KNaRbSb (P-3m1)
functional: r2SCAN+SOC
calculated energy gap: 0.6 eV

Li2BaGeO4 (I-42m)
functional: HSE06
calculated energy gap: 5.7 eV

AgBa2 (Pnma)
functional: HSE06
calculated energy gap: 0.0 eV

BaCuZn2 (11-20) surface (R-3m), 8.5 Å slab
functional: HSE06
calculated energy gap: 0.0 eV

CaNi2Sb2Zr (11-20) surface (R3m), 4.3 Å slab
functional: HSE06
calculated energy gap: 1.0 eV

ClCs2HO, (010) surface slab, thickness ≈ 9 Å, indices referred to the ordered cell, K substituted for the outermost Cs
functional: N12
calculated energy gap: 3.4 eV

BrCl3Mo (C2/m)
functional: rVV10
calculated energy gap: 0.0 eV

NbSiY (100) surface (I4/mmm), 5.9 Å slab
functional: HSE06
calculated energy gap: 0.0 eV

Bi2CsMg2Na (P4mm)
functional: GW (G₀W₀@r2SCAN)
calculated energy gap: 0.9 eV

Ca2CsIO6 (R3)
functional: GGA-PBEsol
calculated energy gap: 2.5 eV

BrRhTe (C2/m), free-standing 2D crystal, 1L nanosheet
functional: rVV10
calculated energy gap: 1.0 eV

Al5LaNi2 (010) surface (Immm), 14.0 Å slab
functional: HSE12s+SOC
calculated energy gap: 0.0 eV

Ti4Co3 (P63/m), (0001) surface, 6.3 Å film
functional: GGA-PBEsol
calculated energy gap: 0.0 eV

BiTe2 (C2/m), free-standing 2D crystal, 1L nanosheet
functional: HSE06+D3(BJ)
calculated energy gap: 1.2 eV

CoGa2 (001) surface (Cmcm), 12.1 Å slab
functional: vdW-DF
calculated energy gap: 0.0 eV

AlF6LiRb2 (P-3m1)
functional: sX-LDA
calculated energy gap: 9.2 eV